## pristine Cu2O (111) facet, surface Cu atom (bonded to O, and to N of the adsorbate; 0.4 Å below the adsorbate-free surface's top heavy atom; one of 2 alike) beside intact adsorbed HfCp(NMe2)3, 0.81 nm⁻² coverage
HSE06 ΔSCF on r2SCAN+rVV10 geometries results
remark: its lab check passed, but had no case like this; another termination may be more stable; the surface is metastable, as it has a lower form; partly dissociated, with a bond stretched by over 18%; less sure for a transition metal in a compound
core-level Cu 2p3/2 binding-energy shift (relative to the substrate's own line): 0.21 eV